Computed values

GGA-PBE gives In₂Ga₃P₃As₂ in Cm a shortest distance from As to its first shell of neighbours of 2.491 Å and a longest distance from As to its first shell of neighbours of 2.665 Å.
MACE-MPA-0 (machine-learned potential) predicts that LaGeAlTiO6 in F-43m (remark: without LO-TO splitting) has a top optical phonon of 798 cm-1.
optB86b-vdW gives Ta8N5 in Cmmm a density of states within about 0.4 eV of the Fermi level of 0.472 states/eV per atom.
DFT-LDA predicts that Ta2MoOs in Fm-3m has a density of states within about 0.2 eV of the Fermi level of 0.286 states/eV per atom and a mean Fermi velocity of 5.170 10⁵ m/s.
EAM (force field) predicts that the Co-Pd compound CoPd in R-3m (+0.75% biaxial strain parallel to (10-10)) has an energy relative to the unstrained cell of 1.237 meV/atom and a mean in-plane stress, positive in tension of 2.003 GPa.
PBE+D3 gives AsTe in Fm-3m (uniaxial [111] strain of +1.6%) an energy relative to the unstrained cell of 0.584 meV/atom and a uniaxial stress, positive in tension of 0.668 GPa.
PET-OMAD-S (machine-learned potential) predicts that CdSbGaS4 in I-4 has a lowest optical phonon at the zone centre (negative if imaginary) of 46.49 cm⁻¹.
PBE+D3(BJ) predicts that TiSn3S4Se4 in P3m1 (-1% uniaxial strain along [0001]) has a lattice constant a of 3.684 Å, a lattice constant c of 23.37 Å, a density of 5.128 g/cm³, a mean distance to the nearest neighbour of 2.599 Å, a shortest distance from Sn to its first shell of neighbours of 2.582 Å and a longest distance from Sn to its first shell of neighbours of 2.687 Å.